Computed values

Compound, Case, Functional, Remark, Surface stress component parallel to the 7.33 Å lattice vector (positive = tensile) [N/m], Surface stress perpendicular to the 7.33 Å cell edge (tensile positive) [N/m], Unsigned shear surface stress along the cell's 7.33 Å side [N/m]
"freestanding (111)-oriented film of cubic ZrO2 (P-43m, 5 cation layers thick)", "at +1.5% biaxial strain, bare, held to its symmetry", r2SCAN+rVV10, not checked against measurements; keeps its phase only while its symmetry is held, 5.09, 5.08, 0.00